Calculated properties

PBEsol gives a neutral F vacancy in Cs2BiF6 [No. 164] (supercell size: 27 atoms, reference: pure elements) (remark: doubtful: a missing or small moment may come from starting with too little spin, or none) a ΔEf of 1.52 eV.
r2SCAN+rVV10 gives neutral Al on the Zn site (site 2 of 3) in ScZn3AlO6 [No. 160] (supercell size: 33 atoms, reference: pure elements) a ΔEf of -2.02 eV.
PET-OMat-S (machine-learned potential) gives a neutral Ru vacancy in Ti2Ru [No. 123] (supercell of 24 atoms, under titanium-rich conditions) a ΔEf of 1.32 eV.
LDA gives a neutral Ga vacancy in SrPtGa [No. 187] (supercell size: 24 atoms, reference: pure elements) (remark: doubtful: it includes the strain energy of another functional's geometry) a ΔEf of 1.98 eV.
r2SCAN-L predicts that a neutral Ga vacancy in LaIr2Ga2 [No. 139] (supercell size: 25 atoms, reference: pure elements) (remark: doubtful: it includes the strain energy of another functional's geometry) has a ΔEf of 2.65 eV.
HSE06 gives a neutral Sn vacancy (site 3 of 3) in Au4Ga3Sn3 [P3m1] (40-atom cell, from the pure elements) (remark: doubtful: it includes the strain energy of another functional's geometry) a ΔEf of 0.73 eV.
HSE06 gives a neutral O vacancy in H4FeO2Br2 [No. 12] (supercell size: 36 atoms, reference: pure elements) a ΔEf of 3.23 eV.
LDA gives a neutral K vacancy in KTiS2 [R3m] (28-atom cell, from the pure elements) (remark: doubtful: it includes the strain energy of another functional's geometry) a ΔEf of 1.06 eV.